Calculated properties

amorphous InGaZnO4 (cooled at 3 K/ps), Ga atom (bonded to 5 O at 1.83 to 2.06 Å), defect-free, quenched sample 4; r²SCAN (remark: such values missed their lab check; a learned potential made the glass); NQCC C_Q for Ga-71: 20.9 MHz; EFG asymmetry parameter η: 0.33
amorphous Ga2O3, Ga atom (bonded to 4 O at 1.80 to 1.84 Å), defect-free, quenched sample 1; LAK on r2SCAN geometries (remark: such values missed their lab check; a learned potential made the glass; the sign means little, as η is near 1); NQCC C_Q for Ga-71: 6.0 MHz
amorphous multicomponent oxide with In, Ga and Zn cations in a mole ratio of 1:1:4, Ga atom (bonded to 4 O; 3.79 Å from the defect) at interstitial H (charge -1; as H on metal; nearest metals Zn at 1.7 Å, Zn at 1.8 Å, Zn at 2.4 Å, Zn at 2.6 Å and Zn at 2.6 Å); LAK on r2SCAN geometries (remark: such values missed their lab check; a learned potential made the glass; usually not the lowest form at this charge); NQCC C_Q for Ga-71: 11.6 MHz